Calculated properties

LAK run on W2Nb2S4Te3Se (space group Pm, #6) (remark: doubtful: it includes the strain energy of another functional's geometry) finished: energy of mixing from WNbS2Se2 and WNbS2Te2 in the R3m structure = -4.428 meV/atom